{"compound": "monoclinic Sr2ScSbO6", "system": "holes", "method": "r²SCAN with spin–orbit coupling", "thermoelectric power at 600 K and a carrier density of 1e+18 cm⁻³ [uV/K]": 821, "thermoelectric power at 600 K and a carrier density of 1e+19 cm⁻³ [uV/K]": 622, "thermoelectric power at 600 K and a carrier density of 1e+20 cm⁻³ [uV/K]": 424, "thermoelectric power at 600 K and a carrier density of 1e+21 cm⁻³ [uV/K]": 228}
{"compound": "Cd4TeSeS2", "space_group": "I-42m, no. 121", "method": "r²SCAN+rVV10 and r²SCAN", "remark": "signs depend on the cell's orientation", "piezoelectric strain tensor component d14 [pC/N]": 10.7, "piezoelectric strain tensor component d36 [pC/N]": 10.1}
{"compound": "AgAlSnTe4", "space_group": "I-4, no. 82", "method": "HSE06 with spin–orbit coupling", "ratio of a-axis electrical conductivity to relaxation time at 600 K without doping [×10¹⁸ per Ω m s]": 0.00020, "ratio of a-axis electrical conductivity to relaxation time at 900 K without doping [×10¹⁸ per Ω m s]": 0.0086, "relaxation-time-normalized electrical conductivity of the undoped crystal parallel to the c axis at 600 K [×10¹⁸ per Ω m s]": 0.00021, "relaxation-time-normalized electrical conductivity of the undoped crystal parallel to the c axis at 900 K [×10¹⁸ per Ω m s]": 0.0098}
{"compound": "CuNb3O8", "space_group": "P21/c, no. 14", "method": "r²SCAN", "convex hull distance ΔE_hull [meV atom⁻¹]": 18, "cohesion energy [eV per atom]": 6.40, "ρ [g cm⁻³]": 5.63}
{"compound": "Sr2GaGeN", "space_group": "P21/m", "system": "at 300 K", "method": "r²SCAN", "frequency at 50% cumulative lattice thermal conductivity [cm^-1]": 55, "frequency at 90% cumulative lattice thermal conductivity [cm^-1]": 106}
{"compound": "cubic RbMnCl3", "method": "r²SCAN+U", "maximum phonon wavenumber [cm^-1]": 295, "maximum ω_LO(Γ) [cm^-1]": 284}
{"compound": "AgNiPd2O6", "space_group": "C2/m, no. 12", "system": "at 300 K", "method": "r²SCAN+U", "intragrain lattice thermal conductivity along a for a grain size of 100 nm [W m-1 K-1]": 7.5, "phonon thermal conductivity in the b direction inside one 100 nm grain [W m-1 K-1]": 7.7, "c-axis κ_ph within one 100 nm crystallite [W m-1 K-1]": 1.6}
{"compound": "Ba2FeUO6", "space_group": "Fm-3m, no. 225", "method": "r²SCAN+U", "nearest-neighbour Fe–O distance [Å]": 2.04, "nearest-neighbour U–O distance [Å]": 2.15, "nearest-neighbour Ba–O distance [Å]": 2.96}
{"compound": "Li8PtO6", "space_group": "R-3, no. 148", "method": "r²SCAN", "total (electronic + ionic) dielectric constant": 9.9}
{"compound": "ScGaO3", "space_group": "P63cm", "method": "r²SCAN", "Kurtz–Perry effective second-harmonic generation coefficient d_KP [pm/V]": 0.65, "maximum SHG coefficient d for parallel pump and harmonic polarizations [pm/V]": 1.19, "Miller's ratio [pm/V]": 0.021}
{"compound": "SnIrS", "space_group": "P21/c, no. 14", "method": "r²SCAN", "√⟨u_a²⟩ of S at 298 K [Å]": 0.070, "b-axis RMS displacement of S at 298 K [Å]": 0.068, "√⟨u_c²⟩ of S at 298 K [Å]": 0.070}
{"compound": "Ti3TaAl2C2", "space_group": "P3m1, no. 156", "method": "r²SCAN", "dimensionless electron–phonon coupling (EPC) strength λ": 0.19, "proportion of the total e-ph coupling strength λ carried by the three lowest-lying branches [%]": 19, "SC transition temperature (Tc) [K]": 0.00, "anisotropic superconducting transition temperature [K]": 0.00, "phonon-enhanced Sommerfeld coefficient [mJ/(K² mol of formula units)]": 7.1, "total DOS at the Fermi level (both spins) [per eV per atom]": 0.32}